Simulation summary

Os (space group P63/mmc), vacancy-mediated Y diffusion, Os-site substitutional–vacancy pair, vacancy also on the Os site; DFT-r2SCAN (remark: this method missed its lab check on differences between solutes); Ea for diffusion, equilibrium cv 5.39 eV; extrinsic diffusion activation energy (fixed vacancy concentration) 2.12 eV
Ti3SiC2 (space group P63/mmc), vacancy-mediated K diffusion, Si-site substitutional–vacancy pair, vacancy also on the Si site; RPBE on r2SCAN geometries (remark: the same calculation in r2SCAN missed its lab check; diffusion in real samples may be far faster); Q with thermal equilibrium vacancies (relative to bulk Si) 2.83 eV
Ti5Si3 (space group P63/mcm), Cr migration by the vacancy mechanism, on Ti's site, paired with a vacancy of Ti, rich limits set by the pure elements or spontaneous vacancies, ignoring other compounds; optB86b-vdW on r2SCAN geometries (remark: the same calculation in r2SCAN missed its lab check; diffusion in real samples may be far faster); activation energy of diffusion with equilibrium vacancies, Ti-rich 5.81 eV; activation energy of diffusion with equilibrium vacancies, Si-rich 4.57 eV
Nb4N3 (space group I4/mmm), vacancy-mediated Zr diffusion, Nb sublattice, paired with V_Nb, rich limits at the elemental references or the onset of spontaneous vacancy formation, other compounds not considered; optB86b-vdW on r2SCAN geometries (remark: the same calculation in r2SCAN missed its lab check; diffusion in real samples may be far faster); activation energy of diffusion with equilibrium vacancies, Nb-rich 5.85 eV; activation energy of diffusion with equilibrium vacancies, N-rich 3.84 eV
RhSi (space group Pnma), vacancy-mediated Sn diffusion, substitutional on the Si site, paired with a Si vacancy, b < a < c setting, chemical potentials limited by the elemental phases or spontaneous vacancy formation, competing compounds neglected; optB86b-vdW on r2SCAN geometries (remark: the same calculation in r2SCAN missed its lab check; diffusion in real samples may be far faster); activation energy of diffusion with equilibrium vacancies, Rh-rich 2.57 eV; activation energy of diffusion with equilibrium vacancies, Si-rich 4.13 eV
ZrC (space group Fm-3m), vacancy-mediated K diffusion, Zr sublattice, paired with V_Zr, rich limits at the elemental references or the onset of spontaneous vacancy formation, other compounds not considered; RPBE on r2SCAN geometries (remark: the same calculation in r2SCAN missed its lab check; a lower path may be missing; diffusion in real samples may be far faster); activation energy of diffusion with equilibrium vacancies, Zr-rich 6.86 eV; activation energy of diffusion with equilibrium vacancies, C-rich 5.98 eV
OsAl (space group Pm-3m), vacancy-mediated Sn diffusion, Al sublattice, paired with V_Al, rich limits at the elemental references or the onset of spontaneous vacancy formation, other compounds not considered; RPBE on r2SCAN geometries (remark: the same calculation in r2SCAN missed its lab check; an upper bound; diffusion in real samples may be far faster); activation energy of diffusion with equilibrium vacancies, Os-rich 5.39 eV; activation energy of diffusion with equilibrium vacancies, Al-rich 6.11 eV
WC (space group P-6m2), vacancy-mediated Pt diffusion, C sublattice, paired with V_C, rich limits at the elemental references or the onset of spontaneous vacancy formation, other compounds not considered; PBEsol on r2SCAN geometries (remark: the same calculation in r2SCAN missed its lab check; an upper bound; diffusion in real samples may be far faster); activation energy of diffusion with equilibrium vacancies, W-rich 4.96 eV; activation energy of diffusion with equilibrium vacancies, C-rich 5.45 eV
RuSi (space group Pm-3m), V migration by the vacancy mechanism, on Ru's site, paired with a vacancy of Ru, rich limits set by the pure elements or spontaneous vacancies, ignoring other compounds; PBEsol on r2SCAN geometries (remark: the same calculation in r2SCAN missed its lab check; an upper bound; diffusion in real samples may be far faster); activation energy of diffusion with equilibrium vacancies, Ru-rich 4.99 eV; activation energy of diffusion with equilibrium vacancies, Si-rich 4.07 eV
TiC (space group Fm-3m), vacancy-mediated Sb diffusion, Ti sublattice, paired with V_Ti, rich limits at the elemental references or the onset of spontaneous vacancy formation, other compounds not considered; RPBE on r2SCAN geometries (remark: the same calculation in r2SCAN missed its lab check; a lower path may be missing; diffusion in real samples may be far faster); activation energy of diffusion with equilibrium vacancies, Ti-rich 7.36 eV; activation energy of diffusion with equilibrium vacancies, C-rich 6.86 eV
Ag (space group Fm-3m), vacancy-mediated Fe diffusion, Ag-site substitutional–vacancy pair, vacancy also on the Ag site; optB86b-vdW on r2SCAN geometries (remark: the same calculation in r2SCAN missed its lab check on differences between solutes); Ea for diffusion, equilibrium cv 1.72 eV; extrinsic diffusion activation energy (fixed vacancy concentration) 0.78 eV
MoP (space group P-6m2), vacancy-mediated Pd diffusion, P sublattice, paired with V_P, rich limits at the elemental references or the onset of spontaneous vacancy formation, other compounds not considered; DFT-r2SCAN (remark: this method missed its lab check; diffusion in real samples may be far faster); activation energy of diffusion with equilibrium vacancies, Mo-rich 3.47 eV; activation energy of diffusion with equilibrium vacancies, P-rich 4.89 eV
RuAl (space group Pm-3m), vacancy-mediated Os diffusion, Ru sublattice, paired with V_Ru, rich limits at the elemental references or the onset of spontaneous vacancy formation, other compounds not considered; PBEsol on r2SCAN geometries (remark: the same calculation in r2SCAN missed its lab check; diffusion in real samples may be far faster); activation energy of diffusion with equilibrium vacancies, Ru-rich 4.44 eV; activation energy of diffusion with equilibrium vacancies, Al-rich 3.19 eV
Mo3Si (space group Pm-3n), vacancy-mediated La diffusion, Mo sublattice, paired with V_Mo, rich limits at the elemental references or the onset of spontaneous vacancy formation, other compounds not considered; optB86b-vdW on r2SCAN geometries (remark: the same calculation in r2SCAN missed its lab check; diffusion in real samples may be far faster); activation energy of diffusion with equilibrium vacancies, Mo-rich 3.92 eV; activation energy of diffusion with equilibrium vacancies, Si-rich 3.51 eV
ZrB2 (space group P6/mmm), vacancy-mediated Mg diffusion, Zr sublattice, paired with V_Zr, rich limits at the elemental references or the onset of spontaneous vacancy formation, other compounds not considered; DFT-r2SCAN (remark: this method missed its lab check; may not be converged with the cell's size; diffusion in real samples may be far faster); activation energy of diffusion with equilibrium vacancies, Zr-rich 10.78 eV; activation energy of diffusion with equilibrium vacancies, B-rich 7.58 eV
HfC (space group Fm-3m), vacancy-mediated Ti diffusion, Hf sublattice, paired with V_Hf, rich limits at the elemental references or the onset of spontaneous vacancy formation, other compounds not considered; optB86b-vdW on r2SCAN geometries (remark: the same calculation in r2SCAN missed its lab check; a lower path may be missing; diffusion in real samples may be far faster); activation energy of diffusion with equilibrium vacancies, Hf-rich 13.40 eV; activation energy of diffusion with equilibrium vacancies, C-rich 11.99 eV
Hf (space group P63/mmc), vacancy-mediated vanadium diffusion, Hf-site substitutional–vacancy pair, vacancy also on the Hf site; DFT-r2SCAN (remark: this method missed its lab check on differences between solutes); Ea for diffusion, equilibrium cv 3.20 eV; extrinsic diffusion activation energy (fixed vacancy concentration) 0.68 eV
HfB2 (space group P6/mmm), vacancy-mediated Y diffusion, Hf sublattice, paired with V_Hf, rich limits at the elemental references or the onset of spontaneous vacancy formation, other compounds not considered; RPBE on r2SCAN geometries (remark: the same calculation in r2SCAN missed its lab check; may not be converged with the cell's size; diffusion in real samples may be far faster); activation energy of diffusion with equilibrium vacancies, Hf-rich 10.74 eV; activation energy of diffusion with equilibrium vacancies, B-rich 7.81 eV
Ni3Si (space group Pm-3m), vacancy-mediated Bi diffusion, solute Bi substituted for Ni plus an Ni vacancy as the starting pair, whose minimum-energy configuration has Bi on the Si site, rich conditions bounded by the pure elements or by vacancies forming spontaneously, ignoring competing phases; PBEsol on r2SCAN geometries (remark: the same calculation in r2SCAN missed its lab check; an upper bound; diffusion in real samples may be far faster); activation energy of diffusion with equilibrium vacancies, Ni-rich 2.29 eV; activation energy of diffusion with equilibrium vacancies, Si-rich 1.58 eV
NiSi2 (space group Fm-3m), Al migration by the vacancy mechanism, on Si's site, paired with a vacancy of Si, rich limits set by the pure elements or spontaneous vacancies, ignoring other compounds; optB86b-vdW on r2SCAN geometries (remark: the same calculation in r2SCAN missed its lab check; an upper bound; diffusion in real samples may be far faster); activation energy of diffusion with equilibrium vacancies, Ni-rich 1.36 eV; activation energy of diffusion with equilibrium vacancies, Si-rich 1.85 eV
CuAl2 (space group I4/mcm), vacancy-mediated Cd diffusion, Al sublattice, paired with V_Al, rich limits at the elemental references or the onset of spontaneous vacancy formation, other compounds not considered; RPBE on r2SCAN geometries (remark: the same calculation in r2SCAN missed its lab check; an upper bound; diffusion in real samples may be far faster); activation energy of diffusion with equilibrium vacancies, Cu-rich 1.51 eV; activation energy of diffusion with equilibrium vacancies, Al-rich 1.74 eV
NbAl3 (space group I4/mmm), vacancy-mediated Zr diffusion, Al sublattice, paired with V_Al, rich limits at the elemental references or the onset of spontaneous vacancy formation, other compounds not considered; PBEsol on r2SCAN geometries (remark: the same calculation in r2SCAN missed its lab check; diffusion in real samples may be far faster); activation energy of diffusion with equilibrium vacancies, Nb-rich 2.90 eV; activation energy of diffusion with equilibrium vacancies, Al-rich 3.47 eV
TiSi (space group Pnma), Bi migration by the vacancy mechanism, on Si's site, paired with a vacancy of Si, axes b < c < a, rich limits set by the pure elements or spontaneous vacancies, ignoring other compounds; PBEsol on r2SCAN geometries (remark: the same calculation in r2SCAN missed its lab check; an upper bound; diffusion in real samples may be far faster); activation energy of diffusion with equilibrium vacancies, Ti-rich 3.83 eV; activation energy of diffusion with equilibrium vacancies, Si-rich 5.54 eV
NbSi2 (space group P6222), vacancy-mediated Mn diffusion, Nb sublattice, paired with V_Nb, rich limits at the elemental references or the onset of spontaneous vacancy formation, other compounds not considered; optB86b-vdW on r2SCAN geometries (remark: the same calculation in r2SCAN missed its lab check; an upper bound; a lower path may be missing; diffusion in real samples may be far faster); activation energy of diffusion with equilibrium vacancies, Nb-rich 8.08 eV; activation energy of diffusion with equilibrium vacancies, Si-rich 6.48 eV